DFT results

1. Sn2AgAu2 (P-3m1): PBEsol mean density of states in a window of roughly ±0.2 eV centred on E_F 0.340 states/eV per atom, intraband plasma frequency ω_p (isotropic average) 6.598 eV, ħω_p,ab 6.131 eV, intraband plasma energy for polarisation parallel to the c axis 7.445 eV, ρ_0λ averaged over transport directions 12.34 10⁻¹⁶ Ω m², ab-plane ρ × λ 13.52 10⁻¹⁶ Ω m²
2. AuLaSe2 (Pnnm), (010) in-plane biaxial strain of -4.5%: MN15 calculated energy gap 3.4 eV
3. ordered InSb0.5P0.5 (P-4m2): HSE06 calculated energy gap 0.4 eV
4. ordered Cd0.5Zn0.5Sn0.5Ge0.5O2 (Pm), sheared by +1.5% between the [010] and [001] axes: PBEsol energy difference ΔE with respect to the unstrained lattice 0.265 meV per atom, τ_shear 0.401 GPa
5. NbTaMo4 (Cmmm), +4.5% shear strain between [100] and [001]: r2SCAN softest optical mode frequency at q = 0 (negative if unstable) 157.3 cm-1
6. Co4MnEr (F-43m): PBEsol volume per atom 13 Å3/atom
7. NiIrBa2O6 (Fm-3m): LDA mean density of states in a window of roughly ±0.2 eV centred on E_F 1.327 states/eV per atom, maximum site-projected spin moment 0.000 μB, spin polarization near the Fermi level 27.51 %
8. InAgMg2Se4 (I-42m): LDA volume per atom 26 Å3/atom